Simulation summary

At the PBEsol+D3(BJ) level, the (11-20) surface of ZnSiCS (R3m) (9.9 Å film) shows a calculated E_g^dir of 1.165 eV. At the PBE+D3(BJ) level, a freestanding sheet of ordered InTe0.5Se0.5 (R3m) (2 layers) (remark: doubtful) shows an EA of 4.25 eV. According to DFT-PBE, In3AsSbP (Cmc21) has a cell volume per atom of 25.6 Å3/atom. According to DFT-PBEsol, Zr2NbN3(10-10) surface (P-3m1) (8.3 Å film) has a work function of 3.76 eV. At the DFT (LDA) level, a neutral Ge vacancy in Ti2SiGe (Pmmm) (32-atom cell) shows a DOS near E_F (about ±0.4 eV) of 0.711 states/eV per atom. At the DFT (r2SCAN) level, ordered In0.5Al0.5P0.5Sb0.5(11-20) surface (P3m1) (8.6 Å film) shows an EA of 3.83 eV. According to DFT-PBE, Ag2PdP2O7 (C2/c) has an enthalpy of formation of -1.37 eV per atom. At the DFT-PBE level, Ge2SiC3(010) surface (Cm) (8.0 Å film) shows a mean nearest-neighbour distance of 1.731 Å, a separation of the film's two opposite outermost atomic planes of 7.118 Å and a shortest interatomic distance of 1.318 Å. According to DFT (r2SCAN), PdSn4(001) surface (Ccce) (9.6 Å film) has a calculated E_g of 0.00 eV. At the HSE06@PBE level, a (11-20) film of AlBN2 (about 9 Å thick ({110} on the underlying cubic axes), with As for the outermost N) shows an EA of 3.37 eV. According to SevenNet-0+D3(BJ) (machine-learned potential), delafossite YCuO2 (R-3m) has a cell volume per atom of 15.4 Å3/atom. According to r2SCANh, a neutral missing Se atom in ordered NaLiTe0.5Se0.5 (R3m) (24-atom cell) (remark: doubtful) has a calculated largest spacing between adjacent energy levels near the Fermi level of 1.304 eV.